First-principles data

When P at the coincidence-lattice interface between Rh(111) and Si-terminated 3C-SiC(111) (ground-state solute site, one solute per 0.75 nm² of interface, lattice-matched at 4:3 surface cells with a 30° twist, SiC strained by 0.7% and 0.7%) is calculated with r2SCAN meta-GGA (remark: an idealized interface, with no sites tried inside the SiC), the r<sub>min</sub>(P–Rh) measured from the solute is 2.40 Å, the r<sub>min</sub>(P–C) measured from the solute is 3.25 Å, the r<sub>min</sub>(P–Si) measured from the solute is 3.25 Å, the P solute charge from Bader analysis is -0.01 e, the μ<sub>Hirshfeld</sub>(P solute) is 0.00 Bohr magnetons and the Voronoi volume V<sub>V</sub> of solute P is 13.5 Å^3. When P at the Σ5 (210)[001] symmetric tilt grain boundary in fcc Rh (most stable site, one solute atom per 0.81 nm²) is calculated with r2SCAN meta-GGA, the r<sub>min</sub>(P–Rh) measured from the solute is 2.22 Å, the P solute charge from Bader analysis is 0.12 e and the Voronoi volume V<sub>V</sub> of solute P is 11.1 Å^3.